EuCuCd4 (space group P-62m, #189) was studied in PBE+U, where its a equals 10.47 Å and its cell length c equals 4.424 Å.

R8 silicon (pressure: 2.5 GPa) was studied in DFT-PBE, where its a equals 9.373 Å, its cell length c equals 5.600 Å, its volumetric mass density equals 2.627 g/cm3 and its average nearest-neighbour interatomic distance equals 2.360 Å. In the lab, Si (α) at ambient pressure shows a density of 2.33 g/cm³ (298 K).